Calculated properties

- ZnCoCr3AlSe8 (space group #160): vdW-DF2 (remark: not the ground state) density of electronic states g(E) within roughly 0.4 eV on either side of the Fermi level 0.330 states/eV per atom, spin polarization near the Fermi level -7.10 %, highest spin moment of any atom 2.931 μ_B
- Mg8Ag6AlIn (space group I4/mmm): DFT (r2SCAN) (remark: doubtful: the k-mesh, or the interpolation on it, may be too coarse) unit-cell parameter a 4.657 Å, unit cell dimension c 27.68 Å
- FeCoAl2 (space group #141): DFT (LDA) net magnetic moment μ 0.11 μB/atom
- Sn4SeS3 (space group Pm), -1.2% biaxial strain in the (010) plane: DFT-PBEsol total energy per atom referenced to zero strain 1.571 meV atom⁻¹, avg. in-plane stress (+ = tension) -0.857 GPa
- ε-Co3N: DFT-PBEsol V/N 9.2 Å³ per atom
- Sc5Ge3 (space group #193), biaxially strained by +3% in the (0001) plane: MS0 (remark: doubtful: the average over energy may be far from the value at the Fermi level itself, and can even change the other way) density of electronic states g(E) within roughly 0.4 eV on either side of the Fermi level 0.623 states/eV per atom
- Mn2Ag (space group #139): PBEsol+DMFT (remark: not the ground state) maximum long-time d-shell magnetic moment in the paramagnetic phase 3.719 μ_B, maximum instantaneous local moment of a d shell 3.830 μ_B
- HfNi2Sb (space group #225): DFT (LDA) formation energy per atom -0.46 eV/atom
- Na2SeS (space group #186), biaxially strained by +1.6% in the (10-10) plane, cell otherwise fixed: hybrid DFT (HSE06) average nearest-neighbor distance 2.615 Å, minimum first-shell coordination distance d_min of S 2.287 Å, longest S bond length in the first coordination shell 2.287 Å
- CuV2O6 (space group P-1), -2.4% biaxial strain in the (001) plane, other dimensions held: hybrid DFT (HSE06) average nearest-neighbor distance 1.711 Å, minimum first-shell coordination distance d_min of V 1.626 Å, longest V bond length in the first coordination shell 1.995 Å
- Sr2AgO2I (space group #166): hybrid DFT (HSE06) calculated smallest valence-to-conduction band gap at the same k-point 3.842 eV, hole eff. mass (directional harmonic avg.) 0.652 m_e, median optical transition energy 7.894 eV
- Pd2TeSeS2 (space group P1), P1 order with 44% unlike pairs: DFT-PBEsol crystal density 6.323 g/cm^3, average nearest-neighbor distance 2.331 Å, unit-cell parameter a 8.143 Å, cell length b 8.155 Å, unit cell dimension c 9.533 Å